| compound | symmetry | method | remark | ΔE$_{mix}$ vs. F$\bar{4}$3m CuI and F$\bar{4}$3m AgI [meV per atom] |
|---|---|---|---|---|
| Cu3AgI4 | P-43m | r²SCAN | doubtful: it includes the strain energy of another functional's geometry | 10.54 |
| Ag$_{3}$CuI$_{4}$ | P$\bar{4}$3m | r²SCAN | doubtful: it includes the strain energy of another functional's geometry | 4.777 |